First-principles data

r²SCAN gives a TiN(111)/a-HfO2/TiN(111) stack with 5.2 additional O atoms per nm² (interface number 2) (remark: one small model of the interface) an areal density of electrode–oxide Ti-O bonds of 38.7 per nm² and an average length of interfacial Ti-O bonds between electrode and oxide of 2.19 Å.
r²SCAN predicts that a stack of orthorhombic Hf0.5Zr0.5O2 between TiN(111) electrodes with 5.6 more O per nm² (interface 1) (remark: one small model of the interface) has an areal density of electrode–oxide Ti-O bonds of 37.6 per nm² and an average length of interfacial Ti-O bonds between electrode and oxide of 2.23 Å.